| Crystal | Symmetry | Functional | Average QTAIM charge of Hf [e] | Average QTAIM charge of Zr [e] | Average QTAIM charge of Ga [e] |
|---|---|---|---|---|---|
| Hf2ZrGa | P4/mmm | r2SCAN | 0.41 | 0.61 | -1.43 |